DFT results

At the DFT (r2SCAN) level, Ag₄Ga (Fdd2) shows an electrons per atom (filled shells, Ag 4d) of 9.8, a band centre from the Fermi level (filled shells, Ag 4d) of -4.94 eV, an electrons per atom (filled shells, Ga 4s) of 1.5, a band centre from the Fermi level (filled shells, Ga 4s) of -6.31 eV, an electrons per atom (filled shells, Ga 4p) of 2.6 and a band centre from the Fermi level (filled shells, Ga 4p) of -3.20 eV. According to DFT (r2SCAN), CrB-type SrSi (Cmcm) has an electrons per atom (filled shells, Si 3p) of 3.6 and a band centre from the Fermi level (filled shells, Si 3p) of -2.57 eV. At the r2SCAN+U level, LaVO₃ (Imma) shows an electrons per atom (filled shells, La 5d) of 1.1, a band centre from the valence band top (filled shells, La 5d) of -4.67 eV, an electrons per atom (filled shells, La 4f) of 0.2, a band centre from the valence band top (filled shells, La 4f) of -3.66 eV, an electrons per atom (filled shells, V 3d) of 3.1 and a band centre from the valence band top (filled shells, V 3d) of -2.55 eV. According to DFT (r2SCAN), Sr₃InN₃ (P6₃/m) has an electrons per atom (filled shells, In 5s) of 1.0, a band centre from the valence band top (filled shells, In 5s) of -5.84 eV, an electrons per atom (filled shells, In 5p) of 1.5, a band centre from the valence band top (filled shells, In 5p) of -3.48 eV, an electrons per atom (filled shells, N 2p) of 4.5 and a band centre from the valence band top (filled shells, N 2p) of -1.05 eV. According to DFT (r2SCAN), Sr2Zn3O5 (Immm) has an electrons per atom (filled shells, Zn 3d) of 9.9, a band centre from the valence band top (filled shells, Zn 3d) of -5.71 eV, an electrons per atom (filled shells, O 2p) of 5.4 and a band centre from the valence band top (filled shells, O 2p) of -2.88 eV. At the DFT (r2SCAN) level, Sc₄Ti₂Si₃C₃ (C2/c) shows an electrons per atom (filled shells, Sc 3d) of 1.8, an electrons per atom (filled shells, Ti 3d) of 2.8, a band centre from the Fermi level (filled shells, Ti 3d) of -2.54 eV, an electrons per atom (filled shells, Si 3p) of 3.1, an electrons per atom (filled shells, C 2p) of 3.4 and a band centre from the Fermi level (filled shells, C 2p) of -2.62 eV. At the r2SCAN+rVV10 level, BiAlSeCl4 (I-4) shows an electrons per atom (filled shells, Cl 3p) of 5.5 and a band centre from the valence band top (filled shells, Cl 3p) of -2.14 eV. At the r2SCAN+rVV10 level, La₆NiRu₂Cl₃ (C2/m) shows an electrons per atom (filled shells, Ru 4d) of 7.4, a band centre from the Fermi level (filled shells, Ru 4d) of -1.92 eV, an electrons per atom (filled shells, Cl 3p) of 5.4 and a band centre from the Fermi level (filled shells, Cl 3p) of -6.11 eV. According to DFT (r2SCAN), Ba₈SrMg₂ (C2/m) has an electrons per atom (filled shells, Ba 5p) of 6.0 and a band centre from the Fermi level (filled shells, Ba 5p) of -14.65 eV. At the r2SCAN+rVV10 level, AlSn4Se6 (P1) shows an electrons per atom (filled shells, Al 3p) of 1.7, an electrons per atom (filled shells, Sn 5s) of 1.8, a band centre from the valence band top (filled shells, Sn 5s) of -6.23 eV, an electrons per atom (filled shells, Sn 5p) of 1.8, an electrons per atom (filled shells, Se 4p) of 4.5 and a band centre from the valence band top (filled shells, Se 4p) of -3.06 eV. According to DFT (r2SCAN), BaCo₂GeP (I4mm) has an electrons per atom (filled shells, Ba 5p) of 6.0, a band centre from the Fermi level (filled shells, Ba 5p) of -14.12 eV, an electrons per atom (filled shells, Co 3d) of 8.0, a band centre from the Fermi level (filled shells, Co 3d) of -2.18 eV, an electrons per atom (filled shells, Ge 4s) of 1.6 and a band centre from the Fermi level (filled shells, Ge 4s) of -9.02 eV. At the DFT (r2SCAN) level, Yb5Si3O12S (P63/m) shows an electrons per atom (filled shells, O 2p) of 5.0, a band centre from the Fermi level (filled shells, O 2p) of -4.33 eV, an electrons per atom (filled shells, S 3p) of 4.7 and a band centre from the Fermi level (filled shells, S 3p) of -2.40 eV. According to DFT (r2SCAN), LaAu₄Sn₁₂ (Im3̄) has an electrons per atom (filled shells, Sn 5s) of 1.5, a band centre from the Fermi level (filled shells, Sn 5s) of -7.24 eV, an electrons per atom (filled shells, Sn 5p) of 2.6 and a band centre from the Fermi level (filled shells, Sn 5p) of -3.03 eV. At the r2SCAN+rVV10 level, Y₂AsTe (P6₃/mmc) shows an electrons per atom (filled shells, Y 4d) of 2.1, an electrons per atom (filled shells, As 4s) of 1.5, a band centre from the Fermi level (filled shells, As 4s) of -11.35 eV, an electrons per atom (filled shells, As 4p) of 3.9, a band centre from the Fermi level (filled shells, As 4p) of -3.27 eV and an electrons per atom (filled shells, Te 5s) of 1.6. At the DFT (r2SCAN) level, CaRu₂Al₁₀ (Cmcm) shows an electrons per atom (filled shells, Ru 4d) of 7.7, a band centre from the Fermi level (filled shells, Ru 4d) of -2.62 eV, an electrons per atom (filled shells, Al 3p) of 2.2 and a band centre from the Fermi level (filled shells, Al 3p) of -3.81 eV. According to DFT (r2SCAN), Mg3Ag2In (P4/mmm) has an electrons per atom (filled shells, Ag 4d) of 9.9, a band centre from the Fermi level (filled shells, Ag 4d) of -5.51 eV, an electrons per atom (filled shells, In 5s) of 1.5, a band centre from the Fermi level (filled shells, In 5s) of -5.45 eV, an electrons per atom (filled shells, In 5p) of 2.9 and a band centre from the Fermi level (filled shells, In 5p) of -2.97 eV.